Simulation summary

1. α-quartz SiO2 (P3221), P on Si's site next to S on O's site, in its lowest form at each charge: DFT-HSE06 (remark: the pair may not be bound; the supercell may bias an open shell's anisotropy; a charge isn't stable at this strain; not checked against measurements) thermodynamic transition level ε(+2/+1) relative to the valence band maximum at a hydrostatic volumetric strain of +1.5% -0.001 eV, ε(+2/+1) − E_VBM at +2% biaxial (001) strain -0.081 eV
2. monoclinic HfO₂, Ti_Hf–Ba_Hf complex, energetically preferred configuration in each charge state: DFT-HSE06 (remark: the supercell may bias an open shell's anisotropy; not checked against measurements) shift of the defect formation energy on -1.5% hydrostatic volume change, q = -3, Fermi level pinned at the valence band maximum 414 meV, shift of the defect formation energy on +1.5% hydrostatic volume change, q = -3, Fermi level pinned at the valence band maximum -396 meV, E_form(ε_biax = -2%) − E_form(ε_biax = 0), (001) plane, q = -3, EF = EV 842 meV, E_form(ε_biax = +2%) − E_form(ε_biax = 0), (001) plane, q = -3, EF = EV -766 meV, ΔEf (q = -3, EF = E_VBM) at -1% strain under uniaxial stress along [100] 234 meV, ΔEf (q = -3, EF = E_VBM) at +1% strain under uniaxial stress along [100] -244 meV
3. θ-Al2O3 (C2/m), Sb migration by the interstitial mechanism, path: the lowest for long-range travel along one line, charge -1: DFT-HSE06 (remark: not checked against measurements) activation energy for migration 0.33 eV, migration volume (positive if pressure raises the barrier) 3.5 Å3, slope of migration energy vs. tensile biaxial strain in the (001) plane -10 meV/%, strain coefficient of the migration energy under uniaxial tension along [100] -2 meV/%
4. pristine Cu(100), ordered monolayer of the thiol C6HF5S (R-SH → RS* + ½ H2, R = pentafluorophenyl), areal density 3.16 nm⁻², 2-molecule supercell: rev-vdW-DF2 (remark: this kind of calculation missed its lab check; without the metal adatoms that real thiolates bind; such tilts were far too large) average tail tilt angle from the surface normal 7.5 degrees